First-principles data

Calculations on a Hf3Co2Au3(10-10) slab in P-62m (12.0 Å film) with hybrid DFT (HSE06) yield an average DOS within approximately ±0.2 eV of the Fermi level of 0.402 states/eV per atom. Calculations on a LaZr2Sn(001) slab in Cmcm (6.6 Å film) with HISS yield an average DOS within approximately ±0.2 eV of the Fermi level of 0.956 states/eV per atom. Calculations on a FePdSb4(001) slab in P21/c (6.4 Å film) with hybrid DFT (HSE06) yield an average DOS within approximately ±0.2 eV of the Fermi level of 0.306 states/eV per atom, a degree of spin polarisation around EF of 3.97 % and a maximum atom-resolved spin moment of 2.776 μ_B. With HISS+SOC, we obtain for a Ca3PtAl3Sn2(10-10) slab in P-62m (18.8 Å film) an average DOS within approximately ±0.2 eV of the Fermi level of 0.335 states/eV per atom.